With r²SCAN, we obtain for monoclinic Na$_{2}$SmSbS$_{4}$ (P2/m, monoclinic) (remark: 4f levels left out) an E above hull of 30 meV atom⁻¹, a ρ of 3.98 g/cm^3 and a ΔE$_{f}$ with SOC of -1.423 eV atom⁻¹.